r2SCAN on HSE06 geometries run on baddeleyite (ZrO2), Ge atom occupying a Zr lattice site next to a Ge atom occupying a Zr lattice site, charge +1, spin 1/2, about Ci symmetry, nucleus: Zr with 7 O at 2.03 to 2.44 Å, 3.92 Å from the atom with the most spin, mean of 2 alike (remark: the isotropic part is numerically unsure by about 3 MHz; the isotropic part lacks core polarization; in a test radical the isotropic part was over 25% off the all-electron value) finished: ⁹¹Zr isotropic hyperfine coupling constant = -1.45 MHz
PBEsol on HSE06 geometries run on ordered Hf0.5Zr0.5O2 (Pc), Al atom occupying a Hf lattice site next to a Ga atom occupying a Hf lattice site, polar orthorhombic phase, Hf and Zr in alternate (001) planes, charge -1, spin 1/2, about C1 symmetry, nucleus: Zr with 7 O at 2.05 to 2.34 Å, 3.5 Å from the atom with the most spin (remark: this charge is never the stable one; the isotropic part is numerically unsure by about 3 MHz; the isotropic part lacks core polarization) finished: ⁹¹Zr isotropic hyperfine coupling constant = 3.78 MHz